First-principles data

aqueous [Sr(C6H5O7)(OH)(H2O)4]²⁻, distorted square antiprismatic, singlet, ligand bound by 1 alcohol OH and 2 carboxyl O, protonated at coordinated alcohol O; ligand, in any protonation state: citrate / ωB97M-V/SMD//B3LYP-D4 with no outer waters / intrinsic atomic orbital charge on Sr 1.78 e / intrinsic atomic orbital charge on the citrate ligand -2.82 e / mean intrinsic atomic orbital charge per water ligand -0.06 e / intrinsic atomic orbital charge on the hydroxide ligand -0.72 e / intrinsic atomic orbital charge on the most positive H 0.419 e